At the r²SCAN+rVV10 level, an S atom (bonded to H and C, and to Al of the surface) of intact adsorbed EtSH on pristine surface of amorphous Al₂O₃ (adsorbed at a surface density of 0.90 × 10¹⁴ per cm²) (remark: one small patch, and a learned potential made the glass; at best metastable, as a reacted form is lower) shows a bond length S-H of 1.35 Å, a bond length S-C of 1.84 Å, a bond length S-Al (to the surface) of 2.43 Å and a height above the adsorbate-free surface's top heavy atom of 2.0 Å.

According to r²SCAN+rVV10, an S atom (bonded to H and C, and to Hf of the surface) of intact adsorbed EtSH on hydroxyl-covered m-HfO₂(-111) with terminal OH at 2.3/nm², bridging OH at 2.3/nm² and H₂O at 2.3/nm² (adsorbed at a surface density of 0.76 × 10¹⁴ per cm²) has a bond length S-H of 1.35 Å, a bond length S-C of 1.83 Å, a bond length S-Hf (to the surface) of 2.87 Å and a height above the adsorbate-free surface's top heavy atom of 0.9 Å.